Computed values

Crystal & Space group & Case & Functional & Remark & Highest optical phonon frequency at Γ [cm⁻¹] \\
\hline
orthorhombic ordered Sn$_{0.5}$Ge$_{0.5}$O$_2$ & #65 & -1% (001) biaxial strain & PBEsol+D3(BJ) & without LO-TO splitting & 800 \\
rhombohedral AgSbTi$_2$O$_6$ & #146 & - & MACE-MPA-0 (machine-learned potential) & without LO-TO splitting & 680 \\
rhombohedral AuO$_2$ & #166 & - & rev-vdW-DF2 & without LO-TO splitting & 455 \\
tetragonal RbN$_2$ & #139 & -1.5% (100) biaxial strain & DFT-LDA & without LO-TO splitting & 1963 \\
trigonal ordered AlTe$_{0.25}$Se$_{0.25}$S$_{0.5}$ & #156 & - & DFT-LDA & without LO-TO splitting & 468 \\
orthorhombic ordered Ge$_{0.5}$SiSn$_{0.5}$C & #44 & - & PET-OMat-S (machine-learned potential) & without LO-TO splitting & 843 \\
trigonal SnTiS$_3$Te & #156 & - & DFT-LDA & without LO-TO splitting & 357 \\
tetragonal TlAgI$_2$ & #140 & -0.5% (001) biaxial strain & SevenNet-0 (machine-learned potential) & without LO-TO splitting & 106 \\